- IrPd in R-3m, (11-20) surface, 9.5 Å film: PBEsol density of states within about 0.2 eV of the Fermi energy 1.620 states/eV per atom